{"compound": "body-centered cubic elemental tantalum", "system": "tantalum-vacancy-assisted migration of tantalum-site tin, path: the lowest for long-range travel", "method": "RPBE", "remark": "a rival form or path lies close; the same calculation in PBEsol missed its lab check", "lowest principal component of the activation elastic dipole tensor, transition state minus the orientation average of the ground state (positive if the crystal expands) [eV]": -3.5, "middle eigenvalue of ΔP = P_saddle − ⟨P_ground state⟩, with ⟨ ⟩ the average over orientations (positive for lattice expansion) [eV]": 2.5, "largest principal value of the saddle-point elastic dipole tensor relative to the orientationally averaged ground-state dipole tensor (positive for lattice expansion) [eV]": 2.6}
{"compound": "α-aluminum(III) oxide", "system": "As_O, -1 charge state, 1 × 10²⁰ defects per cm³, excluding scattering by free carriers, isotropic average", "method": "r²SCAN + T-matrix and Boltzmann transport", "remark": "this method missed its lab check on dopants that give free carriers; the defect's scattering is probably a little low", "lattice thermal conductivity κL at room temperature including only the force-constant perturbation of the defect [W/(m·K)]": 27.0}
{"compound": "ZnInGaO4", "space_group": "R3m", "system": "Cr on Ga's site, ordered model, charge +1, 2 unpaired electrons, no free-carrier scattering, 1e20 defects/cm³, averaged over directions", "method": "PBEsol (partly with r²SCAN force constants) + T-matrix and Boltzmann transport", "remark": "the same calculation in r2SCAN missed its lab check on dopants that give free carriers; leaves out scattering by the defect's spin or reorientation; the real, disordered material conducts heat much less well", "lattice thermal conductivity κL at room temperature in the mass-only approximation for defect scattering [W/(m·K)]": 23.1}
{"compound": "clean Ge0.875Sn0.125(001)-2×1, strained to the lattice of Ge (−1.9%)", "system": "reaction BH3(g) → BH2* + H* (dissociative adsorption) at the two atoms of one dimer (bare Ge and bare Ge), 2.56 nm² cell", "method": "RPBE//r²SCAN+rVV10", "remark": "r2SCAN+rVV10 missed its lab check on barriers; one random arrangement of the alloy", "activation barrier relative to the adsorbed state [eV]": 0.20, "ETS − E(separated reactants) [eV]": -0.67}
{"compound": "bare monoclinic HfO2(-111)", "system": "surface O atom (bonded to 2 Hf, and to Si of the adsorbate; 0.1 Å above the adsorbate-free surface's top heavy atom) beside reacted SiH2(NHtBu)2 (split into C4H12NSi (on Hf and O) and C4H10N (on Hf)), coverage 0.76 per nm²", "method": "PBEsol ΔSCF on r²SCAN+rVV10 geometries", "remark": "its lab check passed, but had no case like this; other products may be lower", "O 1s BE (vs. E_vac of the adsorbate-free surface, one-point calibration to experiment) [eV]": 536.70, "O 1s core-level shift with respect to the substrate line [eV]": 1.04}
{"compound": "beta-gallium sesquioxide", "system": "Li_Ga, most favourable atomic arrangement for each defect charge", "method": "HSE06", "remark": "not checked against measurements", "Ω_rel at q = 0 [Å3]": 2.8}
{"compound": "NiAl(110) (clean surface)", "system": "C atom (in CF2; bonded to 2 F, and to Ni of the surface) of reacted CF3 (split into CF2 (on Ni) and F (on Al)), surface concentration Γ = 1.08 nm⁻²", "method": "r²SCAN ΔSCF on r²SCAN+rVV10 geometries", "remark": "its lab check passed, but had no case like this; other products may be lower", "C 1s core-level binding energy relative to EF (calibrated against one experimental peak) [eV]": 287.25}
{"compound": "gas-phase reaction WF6 + SiCl(OSiH3)3 → WClF5 + SiF(OSiH3)3", "system": "second reactant: a molecular model of a chloride; surface modeled: silica", "method": "ωB97X-D3(BJ)", "W–Cl internuclear separation for the new bond in the first-listed product [Å]": 2.26, "Mayer bond order of the first product's new tungsten–chlorine bond": 1.21, "Hirshfeld partial charge on the W atom of the first product [e]": 0.91, "d(Si–F) of the new bond in the second product [Å]": 1.58, "BO_Mayer(Si–F) of the new bond in product 2": 1.22, "q(Si) (Hirshfeld, reaction site, second product) [e]": 0.63}
{"compound": "second transition state in the aqueous cleavage of the Si-O bond of SiF2-O in the ring SiF2O(SiH2O)3 (a cluster model of SiO2) by HF with H3O⁺", "system": "3 further explicit waters, etchant at 1 mol/L, its parts already together, associative path; at this point: H transfer", "method": "ωB97M-V/SMD//B3LYP-D4", "Si(central)–O(leaving) Wiberg index": 0.71, "IAO-derived charge of the silicon center [e]": 2.02, "leaving-oxygen IAO charge [e]": -1.02}
{"compound": "bare β-Si3N4(0001)", "system": "reaction InMe3 → InMe2* + Me* (dissociative adsorption), 1.50 nm² cell", "method": "HSE06-D3(BJ)//r²SCAN+rVV10", "theoretical gap between the highest occupied and lowest unoccupied levels of the unreacted thin slab (surface states included) [eV]": 3.77, "highest occupied level of the slab relative to the vacuum level before the reaction [eV]": -6.76, "slab LUMO energy relative to vacuum before the reaction step [eV]": -2.99}
{"compound": "amorphous In-Ga-Zn-O (In:Ga:Zn = 1:1:2)", "system": "O atom (bonded to 2 In and 2 Zn; 3.82 Å from the defect) at interstitial H (charge -1; as a hydroxyl; nearest metals Zn at 2.5 Å, Zn at 2.5 Å, Zn at 2.6 Å, Ga at 2.7 Å and In at 2.8 Å)", "method": "HSE06 on r²SCAN geometries", "remark": "such values missed their lab check; a learned potential made the glass; metals trap two of the electrons, and in HSE06 such forms are almost never as stable as charge +1; includes a lasting rearrangement of the glass", "C_Q (e²qQ/h) of ¹⁷O [MHz]": -2.40}
{"compound": "the aqueous cleavage of the Si-N bond of Si(NHSiH3)(OSiH3)(OH)-NHSiH3 (a cluster model of silicon oxynitride) by OH⁻", "system": "3 further explicit waters, etchant at 1 mol/L, associative path", "method": "LC-ωPBE-D3(BJ)/SMD//B3LYP-D4", "remark": "this method missed its lab check; the change with temperature is unreliable; ωB97M-V's Si-N barriers are far below those from measured etch rates", "log10 k (Eyring, per bond, k in s⁻¹, 80 °C, 1 M etchant)": 4.2}
{"compound": "adsorbed CF2 on 4H-SiC(0001):OH with every surface Si site bearing one OH", "system": "associative (non-dissociative) adsorption at 1.02 nm⁻²", "method": "r²SCAN+rVV10", "remark": "not checked against measurements; an idealized termination; at best metastable, as a reacted form is lower in r2SCAN+rVV10", "Ead (negative values indicate attraction to the surface) [eV]": -0.36}
{"compound": "otherwise Br-covered Si(001) with a (2×1) reconstruction", "system": "reaction SiH2Cl2(g) → SiHCl2* + H* (dissociative adsorption) at the two atoms of one dimer (bare Si and bare Si), 2.36 nm² slab cell", "method": "transition-state theory on r²SCAN+rVV10", "remark": "this method missed its lab check on barriers", "log10 of the number of barrier crossings per second per free site from the gas at 1 Torr, 400 °C": 2.5, "log10 of the number of barrier crossings per second per free site from the gas at 1 Torr, 600 °C": 2.2, "log10 of the number of barrier crossings per second per free site from the gas at 1 Torr, 800 °C": 2.1, "log10 of the number of barrier crossings per second per free site from the gas at 1 Torr, 1000 °C": 2.0, "log₁₀ of the first-order rate constant for reaction from the adsorbed state, in s⁻¹, at 400 °C": 9.6, "log₁₀ of the first-order rate constant for reaction from the adsorbed state, in s⁻¹, at 600 °C": 10.2}
{"compound": "wurtzite GaN with 41.7% Sc on the cation sublattice", "system": "(0001) film, 0% biaxial strain, Ga28Sc20N48 SQS cell, homogeneous polarization switching via the h-BN-like structure", "method": "r2SCAN", "remark": "not checked against measurements", "barrier height for polarization switching [meV per formula unit]": 266.2, "energy of the switched state relative to the initial state, with the dopant sites unchanged [meV per formula unit]": -1.4}
{"compound": "cubic yttrium sesquioxide", "space_group": "Ia-3", "system": "As_Y, substitutional 8a site bonded to 6 O, mean bond length at the site 2.28 Å, atoms exchanged with the pure elemental phases", "method": "r²SCAN with HSE06 band edges", "remark": "not checked against measurements", "defect formation energy with EF halfway between the VBM and CBM [eV]": 7.70, "lowest-formation-energy charge state at midgap [e]": 0.00}
{"compound": "the gas-phase dissociation ZnCl(OCH2CF3) → Zn(OCH2CF3) + Cl", "method": "PBE0-D3(BJ)//ωB97X-D3(BJ)", "remark": "not checked against measurements", "BDE at 0 K [eV]": 4.38}
{"compound": "decomposition of surface-bound CCC to C2* and a carbon adatom on Si-terminated C54 TiSi2 (111)", "method": "rev-vdW-DF2", "remark": "the surface itself rearranges", "r‡(C–C), breaking bond [Å]": 2.13, "imaginary frequency of the transition state (magnitude, rigid slab) [cm^-1]": 504, "Bader charge on the adsorbate in the transition state (net) [e]": -4.23, "ZPE(TS) − ZPE(reactant state) [eV]": -0.06}
{"compound": "HI adsorbate on PtSi(011) with Si termination, indexed with axes b < a < c", "method": "optB88-vdW//rev-vdW-DF2", "remark": "the same calculation in rev-vdW-DF2 missed its lab check on binding energies; some starts fell apart, so it may be short-lived", "Gibbs free energy change on adsorption (harmonic) at 200 °C and 10 Pa [eV]": 0.69, "Gibbs free energy change on adsorption (harmonic) at 300 °C and 10 Pa [eV]": 0.89, "Gibbs free energy change on adsorption (harmonic) at 400 °C and 10 Pa [eV]": 1.09}
{"compound": "gaseous SnH3(OSiMe3)", "method": "PBE0-D3(BJ)", "permanent electric dipole moment [D]": 1.17, "orbital energy of the HOMO [eV]": -7.69, "theoretical ΔE_HOMO-LUMO [eV]": 7.16, "ZPE correction to the electronic energy [kJ mol⁻¹]": 354.7, "standard molar entropy S°_m(298 K) [J/(mol K)]": 452, "harmonic ν̃ of the most intense IR band [cm^-1]": 979}
{"compound": "isolated neutral Zn–Nb atom pair", "system": "lowest-energy electronic solution found, head-on encounter, energy as ECM", "method": "scalar-relativistic LDA", "remark": "not checked against measurements", "minimum internuclear distance at a collision energy of 1000 eV [Å]": 0.607, "minimum internuclear distance at a collision energy of 3000 eV [Å]": 0.4294}
{"compound": "HCOOH on an initially clean (111) surface of CoSi2, topmost layers Si-Co-Si", "system": "associative (non-dissociative) adsorption at 0.91 nm⁻²", "method": "r²SCAN+rVV10", "remark": "at best metastable, as a reacted form is lower in r2SCAN+rVV10", "surface preparation energy (distortion to the adsorption geometry) [eV]": 0.05, "adsorbate preparation energy [eV]": 0.31, "interaction energy between the deformed adsorbate and the deformed surface [eV]": -1.23, "dispersion component of the adsorption energy from the nonlocal correlation functional [eV]": -0.22, "change in zero-point energy upon adsorption [eV]": -0.01, "highest harmonic wavenumber of the adsorbate [cm^-1]": 3122}
{"compound": "amorphous In-Ga-Zn-O (In:Ga:Zn = 1:2:1)", "system": "O atom (bonded to 2 In, 1 Ga and 1 Zn; 3.48 Å from the defect) at interstitial H (charge +1; as a hydroxyl; nearest metals Zn at 2.3 Å, Ga at 2.5 Å, In at 2.7 Å, Zn at 2.8 Å and Ga at 3.0 Å)", "method": "r2SCAN", "remark": "not checked against measurements; a learned potential made the glass; includes a lasting rearrangement of the glass; without the cell's charged background, about 0.2 eV higher per unit of positive charge; with the core hole its sign may differ", "initial-state ΔBE(O 1s) vs. the O mean in the defect-free film [eV]": 0.39, "change in the atom's initial-state O 1s binding energy on introducing the defect [eV]": 0.40}
{"compound": "gas-phase reaction ZnCl(NH2) → ZnCl + NH2", "method": "a collision-limit estimate on r²SCAN-D4//PBE0-D3(BJ)", "remark": "not checked against measurements", "upper-limit estimate of log10(k∞ / s⁻¹) at T = 200 °C": -18.6, "upper-limit estimate of log10(k∞ / s⁻¹) at T = 300 °C": -12.3, "upper-limit estimate of log10(k∞ / s⁻¹) at T = 400 °C": -7.9}
{"compound": "the reaction NH3* → NH2* + H* on Ru(0001) precovered with 7.9 O per nm²", "system": "1.02 nm² cell", "method": "rev-vdW-DF2", "remark": "not checked against measurements", "ΔE_rxn (species adsorbed separately) [eV]": 0.78}
{"compound": "CuAu-ordered GaAlAs2", "space_group": "P-4m2", "system": "interstitial Mg, an ordered alloy", "method": "r2SCAN", "Bader charge on Mg for defect charge state q = +2 [e]": 1.64}
{"compound": "gaseous Mo(O)MeCl", "system": "name: chloro(methyl)oxomolybdenum", "method": "binary-encounter-Bethe (BEB) theory on Hartree-Fock orbitals with an ωB97M-V threshold", "remark": "not checked against measurements; Hartree-Fock's electronic state may differ from DFT's", "Maxwell-averaged electron ionisation rate coefficient ⟨σv⟩ at Te = 2 eV [m³/s]": 2e-16, "Maxwell-averaged electron ionisation rate coefficient ⟨σv⟩ at Te = 3 eV [m³/s]": 1.8e-15, "Maxwell-averaged electron ionisation rate coefficient ⟨σv⟩ at Te = 5 eV [m³/s]": 1.3e-14, "Maxwell-averaged electron ionisation rate coefficient ⟨σv⟩ at Te = 10 eV [m³/s]": 7.4e-14}
{"compound": "ionization of [Ru(C3H4N2)(H2O)5]²⁺ in water to H⁺ and the conjugate base [Ru(C3H4N2)(OH)(H2O)4]⁺", "system": "ligand, in any protonation state: imidazole", "method": "ωB97M-V/SMD//B3LYP-D4 with 12 explicit outer waters plus a DLPNO-CCSD(T) correction found without them", "remark": "the same calculation in ωB97M-V/SMD missed its lab check; the method's mean absolute error on like measurements is 1.9 log units", "negative base-10 logarithm of the acid dissociation constant at 25 °C": 8.1}
{"compound": "pristine Mo(110)", "system": "reaction [C4H9S]* + MoO2(acac)2 → acac* + [C4H9S]MoO2(acac) (MoO2(acac)2 = bis(acetylacetonato)dioxomolybdenum) at a full inhibitor layer of butanethiol (bound by BuSH → C4H9S* + ½ H2; 5.9 per nm²), less one molecule per cell,, lateral cell area: 1.54 nm²", "method": "optB88-vdW//r²SCAN+rVV10", "remark": "not checked against measurements; the separated products may be too high", "ΔEr for non-interacting reactants going to non-interacting products [eV]": 1.29}
{"compound": "Lu3Ir", "space_group": "Pnma", "system": "after r2SCAN structural relaxation, unit cell with c < a < b", "method": "PBEsol + Boltzmann transport with a constant mean free path", "remark": "not checked against measurements", "transverse ordinary magnetoresistance Δρ/ρ0 (three-axis mean, B × mean free path = 100 T·nm) [%]": 4.7, "transverse ordinary magnetoresistance Δρ/ρ0 (three-axis mean, B × mean free path = 1000 T·nm) [%]": 94, "orbital contribution to the longitudinal magnetoresistance at Bλ = 100 T nm, averaged over x, y and z [%]": 2.1, "orbital contribution to the longitudinal magnetoresistance at Bλ = 1000 T nm, averaged over x, y and z [%]": 33}
{"compound": "the gas-phase reaction BMe2(NiPr2) → BMe2(NHiPr) + propene", "method": "ωB97M-V//PBE0-D3(BJ)", "remark": "not checked against measurements", "ΔH(298 K) of reaction [kJ mol⁻¹]": 49.8, "free energy change ΔG for the reaction at 298 K, 1 bar [kJ mol⁻¹]": -10, "free energy change ΔG for the reaction at 500 K, 1 bar [kJ mol⁻¹]": -51, "free energy change ΔG for the reaction at 700 K, 1 bar [kJ mol⁻¹]": -90}
{"compound": "clean (100)-oriented TiN surface", "system": "reaction Ru(EtCp)(dmpd) → Ru(dmpd)* + EtCp* (Ru(EtCp)(dmpd) = (2,4-dimethylpentadienyl)(ethylcyclopentadienyl)ruthenium) at a full inhibitor layer of butylphosphonic acid (bound by BuPO3H2 → PC4H10O3* + ½ H2; 5.6 per nm²), less one molecule per cell,, 1.78 nm² slab cell, gas phase at 10 Pa", "method": "transition-state theory on rev-vdW-DF2//r²SCAN+rVV10", "remark": "not checked against measurements; a surface atom is drawn up, over an unknown barrier; from a constrained structure, not a true saddle; its electronic state is in doubt; the top may be a constrained point on the way into the layer; with estimated vibrations", "log10(k/s⁻¹) from the adsorbed state at 250 °C": -68.9}